Computed values

## InAu8Si2 [#12]
DFT (r2SCAN) results
interband ε2 at 3 eV: 9.9
interband ε2 at 5 eV: 5.2

## Sr3SeS2 [#164]
r2SCAN+rVV10 results
4p-projected electron count per Se site in the occupied bands: 5.5
DOS-weighted average of E − E_VBM over occupied Se 4p states: -1.01 eV
3p-projected electron count per S site in the occupied bands: 5.5
DOS-weighted average of E − E_VBM over occupied S 3p states: -1.33 eV